| Formula | System | Method | Remark | Thermochemical threshold energy at 0 K [eV] |
|---|---|---|---|---|
| the gas-phase dissociative electron attachment e⁻ + dmap → (CH3)2NCH2CHO + CH3⁻ | parent molecule: 1-dimethylamino-2-propoxyl radical | B2GP-PLYP-D3(BJ)//ωB97X-D3(BJ) | not checked against measurements | 0.31 |
| the gas-phase dissociative ionization e⁻ + CH2NMe2 → NMe2⁺ + CH2 + 2 e⁻ | parent molecule: dimethylaminomethyl radical | r2SCAN-D4//ωB97X-D3(BJ) | not checked against measurements; a ground state's spin is unsure; the ion is taken intact, though it has a lower isomer | 12.43 |